Q: What does RPBE give for tungsten disilicide (I4/mmm, no. 139) (C11b-type structure, compressive loading in the [100] direction, uniaxial stress state) (remark: past the first instability in r2SCAN)?
A: The true stress in compression at 16% strain is 10.3 GPa.